Calculated properties

At the DFT (r2SCAN) level, BaGa₂As₂ (121) (P2₁/c, #14) shows a r2SCAN E_ads(CH₄, molecular) of -0.16 eV.
At the r²SCAN+rVV10 level, Pd₂SnTe (P6̄m2, #187) shows a total magnetic moment per atom of 0.00 μB per atom.
According to r²SCAN+U+rVV10, HgFe₂O₄ (mercury ferrite) (Fd3̄m, #227) has a modulus of rigidity (G) of 42 GPa and a Young's modulus E of 116 GPa.
At the DFT (r2SCAN) level, the (105) surface plane of ScSi₂ (scandium disilicide) (I4₁/amd, #141) shows a γ_surf of 1.27 J/m^2.
According to the study of adsorption in HSE06+D4 (starting from r²SCAN's structures), ordered Sn₀.₂₅Ge₀.₇₅O₂ (011) (Immm, #71) has a HSE06-D4 adsorption energy of H₂O of -1.64 eV.
According to DFT (r2SCAN), Mg₇In₅ (P4/mmm, #123) has a cell volume per atom of 22.6 Å³ per atom.
According to r²SCAN+rVV10, TlBiF₄ (001) (P2₁/m, #11) has an electron affinity (semilocal DFT) of 2.19 eV and an ionization energy (IE) calculated with a semilocal XC functional of 6.25 eV.
According to r²SCAN+U ΔSCF, scaled to measurement, LiSr2O2Cl (R-3m) has an estimated energy of the first Ce³⁺ 4f–5d absorption band of 2.88 eV.